First-principles data

SevenNet-0 (machine-learned potential) predicts that Fe2MnNi9 [P-3m1, No. 164] (remark: without LO-TO splitting) has a top zone-centre optical mode of 292 cm^-1.